Simulation summary

OsCa2H6 (Fm-3m, No. 225), -1% biaxial strain in the (110) plane by r2SCAN -> volume 10.3 Å³ per atom
Mn2ScSb2 (P-3m1, No. 164), -1.2% biaxial strain in the (0001) plane by PBEsol -> density of states within about 0.2 eV of the Fermi level 0.821 states/eV per atom, largest spin moment on one atom 3.230 μB, energy relative to the unstrained cell 2.244 meV/atom, mean in-plane stress, positive in tension -1.141 GPa